First-principles data

DFT (r2SCAN) run on Zr15CrO7N17 (1 -3 1) surface (space group P1) finished: surface energy = 1.36 J m⁻²
DFT (r2SCAN) run on chalcopyrite BeSiAs2 (space group I-42d), (110) surface finished: surface energy = 1.00 J m⁻²
r2SCAN+rVV10 run on Ga11ZnCd11Ag12GdTe36 (1 1 0) surface (space group Cm) finished: surface energy = 0.45 J m⁻²
DFT (r2SCAN) run on TiCr2 (space group I4/mmm), (001) surface finished: surface energy = 1.86 J m⁻²
DFT (r2SCAN) run on CuAu-I AlInAs2 (1 1 2) surface finished: surface energy = 0.69 J m⁻²
r2SCAN+rVV10 run on Ag2Y5Sb2 (2 0 1) surface (space group Cmce) finished: surface energy = 1.16 J m⁻²
r2SCAN+rVV10 run on Be4Te3Se (1 1 0) surface (space group I-42m) finished: surface energy = 0.60 J m⁻²
DFT (r2SCAN) run on CrScCoO4 (1 1 0) surface (space group P4_122) (remark: may be polar) finished: surface energy = 1.53 J m⁻²
DFT (r2SCAN) run on Zr25O30SeS19 (space group C2), (010) surface finished: surface energy = 0.44 J m⁻²
DFT (r2SCAN) run on Ni16Ta6Ge3Si4 (1 1 2) surface (space group I4/mmm), without spin polarization finished: surface energy = 2.36 J m⁻²
DFT (r2SCAN) run on trilithium vanadate (1 1 0) surface (space group I-42m) finished: surface energy = 0.87 J m⁻²
DFT (r2SCAN) run on Al2CTe (1 1 0) surface (space group I-42d) finished: surface energy = 1.15 J m⁻²
DFT (r2SCAN) run on distrontium silicate (1 0 0) surface (space group Pnma) finished: surface energy = 1.02 J m⁻²
DFT (r2SCAN) run on Zn16Ca7GeSb16 (1 0 -1) surface (space group C2/m) finished: surface energy = 0.35 J m⁻²
DFT (r2SCAN) run on Sn4AgPt3 (01-11) surface (space group P-3m1) finished: surface energy = 0.86 J m⁻²
DFT (r2SCAN) run on Ho2ScHfRe6Os2 (space group P3m1), (11-20) surface finished: surface energy = 2.60 J m⁻²